When heavily As-doped 4H-SiC (P6_3mc) with 2.78% substitution on the C sublattice (1.3×10²¹ cm⁻³) (dopants: neutral and periodic, site: hexagonal, neighbors: 4 Si, lattice: undoped r2SCAN, site symmetry: 3m, SOC: off) is calculated with DFT (r2SCAN) (remark: the same calculation in HSE06 missed its lab check; another form is close in energy, and other methods may prefer it), the optical effective mass (undoped host with as many electrons in rigid bands) is 0.443 m_e and the unscreened plasma energy (undoped host with as many electrons in rigid bands) is 2.04 eV. We ran HSE06 on r2SCAN geometries on a 3C-SiC crystal (F-43m) with 1.5×10²¹ bismuth atoms per cubic centimeter incorporated on 3.12% of its silicon sites (neutral dopants in a periodic supercell, undoped r2SCAN lattice parameters, without SOC) (remark: this method missed its lab check) and found that its optical effective mass (undoped host with as many electrons in rigid bands) is 0.362 m_e and its unscreened plasma energy (undoped host with as many electrons in rigid bands) is 2.40 eV.